[r2SCAN+U+rVV10] MnSr2O3Br (#129): Sr 4d projected DOS at the Fermi level (states/eV per Sr atom) = 0.007, Mn 3d projected DOS at the Fermi level (states/eV per Mn atom) = 0.33, O 2p projected DOS at the Fermi level (states/eV per O atom) = 0.16, Br 4p projected DOS at the Fermi level (states/eV per Br atom) = 0.013
[r²SCAN] GaIn2Ag (#38): Ag 4d projected DOS at the Fermi level (states/eV per Ag atom) = 0.060, In 5s projected DOS at the Fermi level (states/eV per In atom) = 0.13, In 5p projected DOS at the Fermi level (states/eV per In atom) = 0.31, Ga 4s projected DOS at the Fermi level (states/eV per Ga atom) = 0.086, Ga 4p projected DOS at the Fermi level (states/eV per Ga atom) = 0.36
[r²SCAN] VTiSi (#62): Ti 3d projected DOS at the Fermi level (states/eV per Ti atom) = 0.72, V 3d projected DOS at the Fermi level (states/eV per V atom) = 0.86, Si 3p projected DOS at the Fermi level (states/eV per Si atom) = 0.11
[r²SCAN] IrRh6Mn (#123): Mn 3d projected DOS at the Fermi level (states/eV per Mn atom) = 0.43, Rh 4d projected DOS at the Fermi level (states/eV per Rh atom) = 0.94, Ir 5d projected DOS at the Fermi level (states/eV per Ir atom) = 1.20
[r²SCAN] Ga2InCa5 (#140): Ca 3d projected DOS at the Fermi level (states/eV per Ca atom) = 0.37, In 5s projected DOS at the Fermi level (states/eV per In atom) = 0.006, In 5p projected DOS at the Fermi level (states/eV per In atom) = 0.46, Ga 4s projected DOS at the Fermi level (states/eV per Ga atom) = 0.007, Ga 4p projected DOS at the Fermi level (states/eV per Ga atom) = 0.81
[r2SCAN+U] Ti15NbO32 (P-4m2): Ti 3d projected DOS at the Fermi level (states/eV per Ti atom) = 0.27, Nb 4d projected DOS at the Fermi level (states/eV per Nb atom) = 0.29, O 2p projected DOS at the Fermi level (states/eV per O atom) = 0.008
[r²SCAN] Ba2AgIn3Ge4 (P-4m2): Ba 5d projected DOS at the Fermi level (states/eV per Ba atom) = 0.22, Ag 4d projected DOS at the Fermi level (states/eV per Ag atom) = 0.050, In 5s projected DOS at the Fermi level (states/eV per In atom) = 0.11, In 5p projected DOS at the Fermi level (states/eV per In atom) = 0.19, Ge 4s projected DOS at the Fermi level (states/eV per Ge atom) = 0.066, Ge 4p projected DOS at the Fermi level (states/eV per Ge atom) = 0.37
[r²SCAN] Sn4ZnIr3Ba2 (#115): Ba 5d projected DOS at the Fermi level (states/eV per Ba atom) = 0.65, Ir 5d projected DOS at the Fermi level (states/eV per Ir atom) = 0.82, Zn 3d projected DOS at the Fermi level (states/eV per Zn atom) = 0.014, Sn 5s projected DOS at the Fermi level (states/eV per Sn atom) = 0.055, Sn 5p projected DOS at the Fermi level (states/eV per Sn atom) = 0.58
[r²SCAN] Pd9TiTe2 (#123): Ti 3d projected DOS at the Fermi level (states/eV per Ti atom) = 0.79, Pd 4d projected DOS at the Fermi level (states/eV per Pd atom) = 0.51, Te 5s projected DOS at the Fermi level (states/eV per Te atom) = 0.052, Te 5p projected DOS at the Fermi level (states/eV per Te atom) = 0.93
[r²SCAN] CaAu6Zn2 (P6/mmm): Ca 3d projected DOS at the Fermi level (states/eV per Ca atom) = 0.33, Au 5d projected DOS at the Fermi level (states/eV per Au atom) = 0.083, Zn 3d projected DOS at the Fermi level (states/eV per Zn atom) = 0.007
[r²SCAN] Sn2Au4MgSr (#166): Sr 4d projected DOS at the Fermi level (states/eV per Sr atom) = 0.41, Au 5d projected DOS at the Fermi level (states/eV per Au atom) = 0.068, Sn 5s projected DOS at the Fermi level (states/eV per Sn atom) = 0.059, Sn 5p projected DOS at the Fermi level (states/eV per Sn atom) = 0.48
[r²SCAN] Ir4VMg3 (#123): V 3d projected DOS at the Fermi level (states/eV per V atom) = 0.51, Ir 5d projected DOS at the Fermi level (states/eV per Ir atom) = 0.23